the reaction Al(CH3CH(CH2)CH3)2(Cp)* → Al(CH3CH(CH2)CH3)(Cp)* + CH3CH(CH2)CH3* on Al/Ni-terminated NiAl(110) by harmonic transition-state theory on rev-vdW-DF2 (remark: this method missed its lab check on barriers; the saddle has no imaginary mode on a rigid slab) -> lg(k_fwd/s⁻¹) at 200 °C 11.1, lg(k_fwd/s⁻¹) at 300 °C 11.3, lg(k_fwd/s⁻¹) at 400 °C 11.4, log10 of the backward rate constant in site⁻¹ s⁻¹ at 300 °C and unit coverages 8.8, log₁₀ of the surface reaction probability per collision from the gas phase at 300 °C 0.0
Ti5Si3(0001) surface (Si/Ti-terminated) containing one Ti_Si defect at a depth of 2.6 Å by r2SCAN+rVV10 on rescaled rev-vdW-DF2 geometries (remark: the same calculation in rev-vdW-DF2 missed its lab check on pure metals; the slab may have a lower magnetic state) -> formation energy of substitutional Ti on the Si site (referenced to the elemental solids) 2.91 eV, segregation energy relative to the equivalent site 5.1 Å below the surface (negative if this site is favored) -0.33 eV
α-quartz SiO2 (P3221), interstitial F, charge +1 by r²SCAN (remark: such values missed their lab check; metastable, as the same atoms form a lower defect; a lower, rearranged state exists) -> O 1s initial-state CLS (binding-energy scale, perfect-crystal reference) of one atom at a distance of 1.5 Å from the defect centre 5.61 eV, O 1s initial-state CLS (binding-energy scale, perfect-crystal reference) of one atom at a distance of 2.4 Å from the defect centre 0.92 eV, O 1s binding energy shift from the defect-free crystal in the initial-state approximation, for one atom 2.6 Å from the defect centre (lower value of 2 site types at this distance) 0.66 eV, initial-state O 1s core-level shift (CLS, binding-energy scale) from pristine bulk for one atom in the shell 2.6 Å from the defect center, higher in value of the shell's 2 site classes 1.39 eV, initial-state O 1s core-level binding-energy shift relative to the perfect crystal, averaged over 2 atoms 2.8 Å from the defect center 0.72 eV, initial-state O 1s core-level binding-energy shift relative to the perfect crystal, averaged over 2 atoms 2.9 Å from the defect center 1.42 eV
surface-chlorinated monoclinic HfO2(-111) (Cl coverage: 9.2 atoms/nm²), ligand transfer Cl* + HCOOH → HCOO* + HCl, which hands HCOO to a top Hf atom (originally bonded to 4 O and 3 Cl), 1.31 nm² cell by HSE06-D3(BJ)//r2SCAN+rVV10 (remark: r2SCAN+rVV10 missed its lab check on barriers; a lower path may exist; includes the strain of a crowded layer) -> energy barrier from the adsorbed state 1.23 eV, transition-state energy relative to the separated reactants 0.77 eV
the gas-phase dissociative ionization e⁻ + IrCl(CO) → Ir(CO) + Cl⁺ + 2 e⁻ by B2GP-PLYP-D3(BJ)//ωB97X-D3(BJ) (remark: not checked against measurements) -> thermodynamic threshold energy at 0 K 16.15 eV
single copper adatom at the B-type step edge, with its triangular microfacet, on cobalt (0001) by transition-state theory on r2SCAN+rVV10 with RPBE's prefactor (remark: this method missed its lab check on barriers; the prefactor is assumed, and may be tenfold off; only a scale, as the barrier is under 3 kT) -> exchange rate per path for step descent at 250 °C 8.8e+10 s⁻¹, exchange rate per path for step descent at 400 °C 1.7e+11 s⁻¹
cleavage of free NFCl2⁺ into NFCl and Cl with the charge retained on the Cl fragment by ωB97M-V//ωB97X-D3(BJ) (remark: not checked against measurements) -> dissociation energy D_0 4.29 eV
amorphous Si3N4 with 4.3×10¹⁴ cm⁻² NH2 and 4.3×10¹⁴ cm⁻² NH, reaction NH2* + OctPO3H2 → C8H18O3P* + NH3 (OctPO3H2 = octylphosphonic acid), 2.33 nm² cell by HSE06-D3(BJ)//r2SCAN+rVV10 (remark: r2SCAN+rVV10 missed its lab check on barriers; its edge-sharing tetrahedra may be unusually reactive; one patch of a glass that a learned potential made; the slab has a lower form) -> reaction barrier from the adsorbed state 0.73 eV, transition-state energy relative to the separated reactants -1.33 eV
Si(111), with one H on each top Si atom, then modified (H replaced by Cl: 2.6 per nm²), recoil ejection of SiCl from the surface, kick along the outward normal to the group SiCl as a whole, which has 3 Si-Si bonds to the surface and whose Si lies 2.08 Å below the highest atom, 1.15 nm² cell at 0 K by PBEsol on r2SCAN geometries (remark: the same calculation in r2SCAN missed its lab check on differences between elements' cohesive energies) -> unrelaxed binding energy of SiCl (cost of removal as a neutral unit, all atoms fixed) 6.12 eV
a free-standing (01-12) film of 3 cation layers cut from α (corundum, R-3c) Ga2O3, indexed on a 5.0 × 5.0 × 13.4 Å cell, bare by r2SCAN+rVV10 (remark: not checked against measurements; the k-mesh can miss a band edge) -> IE (higher-E_vac face) 7.62 eV, lower of the two faces' vacuum levels minus the valence band edge energy 6.23 eV, electron affinity (E_vac − EC), higher-E_vac face 5.21 eV, electron affinity (EA) on the lower-vacuum-level side 3.82 eV, calculated bandgap (counting any surface states) 2.4 eV
Hf(OMe)4 adsorbed on hydroxylated anatase TiO2(001), with 4.7 terminal OH per nm², coverage 0.78 per nm², intact by r2SCAN+rVV10 (remark: not checked against measurements; the real surface's reconstruction is left out; counts from the monomer, though the vapour can be largely dimers) -> adsorption energy, defined as E(adsorbate/surface) − E(surface) − E(free adsorbate) -2.80 eV
O-deficient site (V_O) with 2 H added, close to the a-HfO2/a-InGa3Zn2O8 interface, 0.2 Å into the amorphous HfO2 from interface 1 by HISS (remark: one site in one model; one charge is only metastable; the same calculation in HSE06 missed its lab check) -> E(+2/0) − EV, with EV of amorphous InGa3Zn2O8 4.46 eV